{"formula": "LiBa5Nb4O15", "sg": "R-3m", "case": "W substituting for Nb (3-fold site), 1 in 4", "xc": "HSE", "density of states within about 0.4 eV of the Fermi energy [states/eV per atom]": 0.146}
{"formula": "Y2FeGa6", "sg": "No. 225", "xc": "r²SCAN", "density of states within about 0.4 eV of the Fermi energy [states/eV per atom]": 0.371, "DOS spin polarization near E_F [%]": -28.85, "largest single-site spin moment (m_max) [Bohr magnetons]": 2.391, "local orbital moment on the most magnetic species [Bohr magnetons]": 0.062}
{"formula": "CsCl-type RhIn", "sg": "No. 221", "xc": "revTPSS", "density of states within about 0.4 eV of the Fermi energy [states/eV per atom]": 0.499}
{"formula": "NiSi2", "sg": "Fm-3m", "case": "V substituting for Si, 3.85% V", "xc": "r²SCAN", "density of states within about 0.4 eV of the Fermi energy [states/eV per atom]": 0.285, "DOS spin polarization near E_F [%]": 18.40, "total spin moment per cell [Bohr magnetons]": 2.846, "largest single-site spin moment (m_max) [Bohr magnetons]": 1.915}
{"formula": "IrAl3", "sg": "No. 194", "case": "Co_Ir, with 25% cobalt", "xc": "HSE", "density of states within about 0.4 eV of the Fermi energy [states/eV per atom]": 0.168}
{"formula": "D024 TiPd3", "case": "Co_Pd (site 1 of 2), on 1 of 36 sublattice sites", "xc": "HSE", "density of states within about 0.4 eV of the Fermi energy [states/eV per atom]": 0.189}
{"formula": "TaNbMo2P4", "sg": "P3m1", "case": "neutral Nb interstitial, 48-atom cell", "xc": "r²SCAN", "remark": "doubtful: a label or description may not fit the structure that was computed", "density of states within about 0.4 eV of the Fermi energy [states/eV per atom]": 0.425}
{"formula": "Si5C7", "sg": "No. 25", "case": "P_Si (site 4 of 5), on 1 of 20 sublattice sites", "xc": "HSEsol", "density of states within about 0.4 eV of the Fermi energy [states/eV per atom]": 0.092}
{"formula": "In4Ga3Te6Se", "sg": "No. 2", "case": "In_i^{0}, 28 atoms per supercell", "xc": "r²SCAN+D3(BJ)-ATM", "density of states within about 0.4 eV of the Fermi energy [states/eV per atom]": 0.391}
{"formula": "Hf3Co3Ga", "sg": "Cmcm", "case": "Sn substituting for Ga, 1 in 6", "xc": "r²SCAN", "density of states within about 0.4 eV of the Fermi energy [states/eV per atom]": 0.753}
{"formula": "Sb5Se8", "sg": "No. 216", "xc": "r²SCAN+SOC", "density of states within about 0.4 eV of the Fermi energy [states/eV per atom]": 0.210}
{"formula": "V4Cr3Ir", "sg": "No. 123", "case": "Zr_V, on 1 of 16 sublattice sites", "xc": "GGA-PBEsol", "density of states within about 0.4 eV of the Fermi energy [states/eV per atom]": 0.647}
{"formula": "Ti3SiO", "sg": "No. 63", "case": "F_O, on 1 of 6 sublattice sites", "xc": "r²SCAN", "density of states within about 0.4 eV of the Fermi energy [states/eV per atom]": 0.489}
{"formula": "LaPd2SbP", "sg": "No. 67", "case": "Li_Pd (5-fold site), on 1 of 12 sublattice sites", "xc": "r²SCAN+SOC", "density of states within about 0.4 eV of the Fermi energy [states/eV per atom]": 0.401}
{"formula": "A15 Nb3Au", "case": "La_Nb, with 8.33% lanthanum", "xc": "r²SCAN", "density of states within about 0.4 eV of the Fermi energy [states/eV per atom]": 0.961}
{"formula": "Ba3Pd2Ag7", "sg": "No. 12", "case": "Ag_i^{0}, 36 atoms per supercell", "xc": "HSE", "density of states within about 0.4 eV of the Fermi energy [states/eV per atom]": 0.385}
{"formula": "Ti4Ta3NbC8", "sg": "No. 12", "case": "P_C (site 2 of 4), with 12.5% phosphorus", "xc": "HSE", "density of states within about 0.4 eV of the Fermi energy [states/eV per atom]": 0.283}
{"formula": "Ag2CuAl4", "sg": "Imm2", "case": "neutral Al vacancy (next to 2 Ag and 10 Al), 35-atom cell", "xc": "rev-vdW-DF2", "density of states within about 0.4 eV of the Fermi energy [states/eV per atom]": 0.333}
{"formula": "Pd5Au", "sg": "No. 12", "case": "Au_Pd^{0} (site 3 of 3), 36 atoms per supercell", "xc": "r²SCAN+SOC", "density of states within about 0.4 eV of the Fermi energy [states/eV per atom]": 1.433}
{"formula": "Mo3VS6Se2", "sg": "No. 8", "case": "v_Se^{0} (site 2 of 2), 24 atoms per supercell", "xc": "HSE06+D3(BJ)", "density of states within about 0.4 eV of the Fermi energy [states/eV per atom]": 0.202}
{"formula": "TaIrCoAl", "sg": "No. 99", "xc": "AM05", "density of states within about 0.4 eV of the Fermi energy [states/eV per atom]": 0.642}
{"formula": "Ti5GeSi2", "sg": "Fmmm", "xc": "GGA-PBEsol", "remark": "doubtful: it relaxed to a cell whose proportions differ from the given one's by over 8%", "density of states within about 0.4 eV of the Fermi energy [states/eV per atom]": 0.999}
{"formula": "MoCu3Te4", "sg": "No. 215", "case": "P_Te, on 1 of 16 sublattice sites", "xc": "LDA", "density of states within about 0.4 eV of the Fermi energy [states/eV per atom]": 0.632}
{"formula": "Ti3V2C5", "sg": "No. 12", "case": "v_C^{0} (site 2 of 3), 30 atoms per supercell", "xc": "rev-vdW-DF2", "density of states within about 0.4 eV of the Fermi energy [states/eV per atom]": 0.324}
{"formula": "Ag12Zn3Ga", "sg": "No. 123", "xc": "GAM", "density of states within about 0.4 eV of the Fermi energy [states/eV per atom]": 0.285}
{"formula": "Mn2Fe2Co3Ni9", "sg": "No. 25", "case": "Pd_Ni (site 9 of 9), with 5.56% palladium", "xc": "r²SCAN", "density of states within about 0.4 eV of the Fermi energy [states/eV per atom]": 0.548, "DOS spin polarization near E_F [%]": -46.40, "largest single-site spin moment (m_max) [Bohr magnetons]": 3.625}
{"formula": "Mg3Pd4In2", "sg": "P-3m1", "case": "Sn substituting for In, 1 in 8", "xc": "HSE", "density of states within about 0.4 eV of the Fermi energy [states/eV per atom]": 0.307}
{"formula": "Y4Se3O2", "sg": "No. 12", "case": "S_Se (6-fold site), on 1 of 9 sublattice sites", "xc": "r²SCAN+rVV10+SOC", "density of states within about 0.4 eV of the Fermi energy [states/eV per atom]": 0.305}
{"formula": "Heusler Co2FeSi", "case": "Sn_Si, on 1 of 8 sublattice sites", "xc": "HSE", "density of states within about 0.4 eV of the Fermi energy [states/eV per atom]": 0.114, "DOS spin polarization near E_F [%]": 99.28, "total spin moment per cell [Bohr magnetons]": 48, "largest single-site spin moment (m_max) [Bohr magnetons]": 3.332}
{"formula": "ZrReSe4", "sg": "P-1", "case": "neutral Zr-on-Re antisite, 36-atom cell", "xc": "r²SCAN", "density of states within about 0.4 eV of the Fermi energy [states/eV per atom]": 0.365}
{"formula": "YbOs2", "sg": "P63/mmc", "case": "Ta substituting for Yb, 1 in 12", "xc": "rMS-RPBEl", "density of states within about 0.4 eV of the Fermi energy [states/eV per atom]": 0.929}
{"formula": "TaWS4", "sg": "No. 160", "case": "As_S (site 4 of 4), on 1 of 16 sublattice sites", "xc": "rev-vdW-DF2", "density of states within about 0.4 eV of the Fermi energy [states/eV per atom]": 0.357}